## ZnTiN2 (Pna21), (010) surface, 9.7 Å film
DFT-r2SCAN results
theoretical direct band gap: 2.428 eV

## CdSn2S3 (Imm2)
DFT-HSE06 results
remark: doubtful
theoretical direct band gap: 1.219 eV

## Al$_{2}$NP(010) (Cm), film thickness 6.9 Å
DFT (LDA) results
theoretical direct band gap: 1.793 eV

## MgH2OCl2 (Pnma), (001) surface, 11.3 Å film
HSE12 results
theoretical direct band gap: 4.167 eV